Computed values

formula  functional  remark  result
non-crystalline Si29.1Al7.7O49.9N13.3  r²SCAN+rVV10  a learned potential made the glass; this method failed its lab check; its conductivities tend to be low  AF thermal conductivity at 100 K 0.457 W m-1 K-1; AF thermal conductivity at 150 K 0.681 W m-1 K-1; AF thermal conductivity at 200 K 0.845 W m-1 K-1; AF thermal conductivity at 250 K 0.965 W m-1 K-1; AF thermal conductivity at 400 K 1.18 W m-1 K-1; AF thermal conductivity at 500 K 1.26 W m-1 K-1
GeZrOx glass (Ge:Zr = 70:30)  r²SCAN+rVV10  a learned potential made the glass; this method failed its lab check; its conductivities tend to be low  AF thermal conductivity at 600 K 0.799 W m-1 K-1
amorphous Si59Sr33Ca8 oxide  r²SCAN+rVV10  a learned potential made the glass; this method failed its lab check; its conductivities tend to be low  AF thermal conductivity at 600 K 0.732 W m-1 K-1
an amorphous solid of 57.5% CaO, 27.7% Al2O3, 7.9% SiO2, 6.9% MgO by moles  r²SCAN+rVV10  a learned potential made the glass; this method failed its lab check; its conductivities tend to be low  AF thermal conductivity at 100 K 0.520 W m-1 K-1; AF thermal conductivity at 150 K 0.733 W m-1 K-1; AF thermal conductivity at 200 K 0.874 W m-1 K-1; AF thermal conductivity at 250 K 0.968 W m-1 K-1; AF thermal conductivity at 400 K 1.11 W m-1 K-1; AF thermal conductivity at 500 K 1.16 W m-1 K-1
HfLaOx glass (Hf:La = 91:9)  r²SCAN+rVV10  a learned potential made the glass; this method failed its lab check; its conductivities tend to be low  AF thermal conductivity at 100 K 0.415 W m-1 K-1; AF thermal conductivity at 150 K 0.570 W m-1 K-1; AF thermal conductivity at 200 K 0.688 W m-1 K-1; AF thermal conductivity at 250 K 0.774 W m-1 K-1; AF thermal conductivity at 400 K 0.912 W m-1 K-1; AF thermal conductivity at 500 K 0.954 W m-1 K-1
In–Si–Te–Se glass (14 at.% In, 29 at.% Si, 38 at.% Te and 19 at.% Se)  r²SCAN+rVV10  a learned potential made the glass; this method failed its lab check; its conductivities tend to be low  AF thermal conductivity at 600 K 0.133 W m-1 K-1
amorphous C81H19 at 2.206 g/cm³  r²SCAN+rVV10  a learned potential made the glass; this method failed its lab check; its conductivities tend to be low  AF thermal conductivity at 600 K 2.28 W m-1 K-1
InMgOx glass (In:Mg = 79:21)  r²SCAN+rVV10  a learned potential made the glass; this method failed its lab check; its conductivities tend to be low  AF thermal conductivity at 100 K 0.436 W m-1 K-1; AF thermal conductivity at 150 K 0.584 W m-1 K-1; AF thermal conductivity at 200 K 0.688 W m-1 K-1; AF thermal conductivity at 250 K 0.760 W m-1 K-1; AF thermal conductivity at 400 K 0.866 W m-1 K-1; AF thermal conductivity at 500 K 0.897 W m-1 K-1
La0.5Sr0.5Ox glass  r²SCAN+rVV10  a learned potential made the glass; this method failed its lab check; its conductivities tend to be low  AF thermal conductivity at 600 K 0.720 W m-1 K-1
amorphous Al68Mg23Si9 oxide  r²SCAN+rVV10  a learned potential made the glass; this method failed its lab check; its conductivities tend to be low  AF thermal conductivity at 600 K 1.76 W m-1 K-1
Zn0.42Ga0.29Ge0.29Ox glass  r²SCAN+rVV10  a learned potential made the glass; this method failed its lab check; its conductivities tend to be low  AF thermal conductivity at 100 K 0.454 W m-1 K-1; AF thermal conductivity at 150 K 0.589 W m-1 K-1; AF thermal conductivity at 200 K 0.675 W m-1 K-1; AF thermal conductivity at 250 K 0.734 W m-1 K-1; AF thermal conductivity at 400 K 0.827 W m-1 K-1; AF thermal conductivity at 500 K 0.855 W m-1 K-1
amorphous C41Si30H20N9 at 2.098 g/cm³  r²SCAN+rVV10  a learned potential made the glass; this method failed its lab check; its conductivities tend to be low  AF thermal conductivity at 600 K 0.942 W m-1 K-1
amorphous Si72Y28 oxynitride with 60% N  r²SCAN+rVV10  a learned potential made the glass; this method failed its lab check; its conductivities tend to be low  AF thermal conductivity at 600 K 1.11 W m-1 K-1
Ge–As–Te–Se glass (14 at.% Ge, 17 at.% As, 12 at.% Te and 57 at.% Se)  r²SCAN+rVV10  a learned potential made the glass; this method failed its lab check; its conductivities tend to be low  AF thermal conductivity at 100 K 0.128 W m-1 K-1; AF thermal conductivity at 150 K 0.135 W m-1 K-1; AF thermal conductivity at 200 K 0.138 W m-1 K-1; AF thermal conductivity at 250 K 0.139 W m-1 K-1; AF thermal conductivity at 400 K 0.141 W m-1 K-1; AF thermal conductivity at 500 K 0.141 W m-1 K-1
hafnium aluminum oxynitride glass (Hf0.71Al0.29O1.59N0.177)  r²SCAN+rVV10  a learned potential made the glass; this method failed its lab check; its conductivities tend to be low  AF thermal conductivity at 100 K 0.380 W m-1 K-1; AF thermal conductivity at 150 K 0.546 W m-1 K-1; AF thermal conductivity at 200 K 0.681 W m-1 K-1; AF thermal conductivity at 250 K 0.783 W m-1 K-1; AF thermal conductivity at 400 K 0.954 W m-1 K-1; AF thermal conductivity at 500 K 1.01 W m-1 K-1
silicon-arsenic-tellurium glass (50 at.% Si, 20 at.% As and 30 at.% Te)  r²SCAN+rVV10  a learned potential made the glass; this method failed its lab check; its conductivities tend to be low  AF thermal conductivity at 100 K 0.139 W m-1 K-1; AF thermal conductivity at 150 K 0.154 W m-1 K-1; AF thermal conductivity at 200 K 0.162 W m-1 K-1; AF thermal conductivity at 250 K 0.166 W m-1 K-1; AF thermal conductivity at 400 K 0.172 W m-1 K-1; AF thermal conductivity at 500 K 0.173 W m-1 K-1
tin indium zinc oxide glass (In/(Sn+In+Zn) = 0.35, Zn/(Sn+In+Zn) = 0.12)  r²SCAN+rVV10  a learned potential made the glass; this method failed its lab check; its conductivities tend to be low  AF thermal conductivity at 100 K 0.446 W m-1 K-1; AF thermal conductivity at 150 K 0.591 W m-1 K-1; AF thermal conductivity at 200 K 0.693 W m-1 K-1; AF thermal conductivity at 250 K 0.765 W m-1 K-1; AF thermal conductivity at 400 K 0.876 W m-1 K-1; AF thermal conductivity at 500 K 0.909 W m-1 K-1
amorphous Ge32Sb16Se31Te21  r²SCAN+rVV10  a learned potential made the glass; this method failed its lab check; its conductivities tend to be low  AF thermal conductivity at 600 K 0.171 W m-1 K-1
Ge–Sb–Te glass (22 at.% Ge, 39 at.% Sb and 39 at.% Te)  r²SCAN+rVV10  a learned potential made the glass; this method failed its lab check; its conductivities tend to be low  AF thermal conductivity at 600 K 0.158 W m-1 K-1
Nb0.66Ti0.21Ta0.13Ox glass  r²SCAN+rVV10  a learned potential made the glass; this method failed its lab check; its conductivities tend to be low  AF thermal conductivity at 600 K 0.916 W m-1 K-1
Ge–Te–Se glass (26 at.% Ge, 36 at.% Te and 38 at.% Se)  r²SCAN+rVV10  a learned potential made the glass; this method failed its lab check; its conductivities tend to be low  AF thermal conductivity at 100 K 0.117 W m-1 K-1; AF thermal conductivity at 150 K 0.123 W m-1 K-1; AF thermal conductivity at 200 K 0.125 W m-1 K-1; AF thermal conductivity at 250 K 0.126 W m-1 K-1; AF thermal conductivity at 400 K 0.127 W m-1 K-1; AF thermal conductivity at 500 K 0.128 W m-1 K-1
Si0.72La0.28Ox glass  r²SCAN+rVV10  a learned potential made the glass; this method failed its lab check; its conductivities tend to be low  AF thermal conductivity at 600 K 0.779 W m-1 K-1
silicon aluminum oxynitride glass (Si0.88Al0.12O1.031N0.606)  r²SCAN+rVV10  a learned potential made the glass; this method failed its lab check; its conductivities tend to be low  AF thermal conductivity at 100 K 0.445 W m-1 K-1; AF thermal conductivity at 150 K 0.681 W m-1 K-1; AF thermal conductivity at 200 K 0.858 W m-1 K-1; AF thermal conductivity at 250 K 0.989 W m-1 K-1; AF thermal conductivity at 400 K 1.23 W m-1 K-1; AF thermal conductivity at 500 K 1.31 W m-1 K-1
amorphous Ti85Bi15 oxide  r²SCAN+rVV10  a learned potential made the glass; this method failed its lab check; its conductivities tend to be low  AF thermal conductivity at 100 K 0.465 W m-1 K-1; AF thermal conductivity at 150 K 0.694 W m-1 K-1; AF thermal conductivity at 200 K 0.862 W m-1 K-1; AF thermal conductivity at 250 K 0.982 W m-1 K-1; AF thermal conductivity at 400 K 1.18 W m-1 K-1; AF thermal conductivity at 500 K 1.24 W m-1 K-1